Computed values

MgBi in R-3m / r2SCAN+rVV10 / ΔH_f -0.2 eV per atom
Sr2Ca2Fe4O9 in I4/mmm / DFT (r2SCAN) / ΔH_f -2.3 eV per atom